{"formula": "Cu2Be2GeO5", "sg": "Ibam", "xc": "r²SCAN", "computed minimum direct band gap [eV]": 1.48}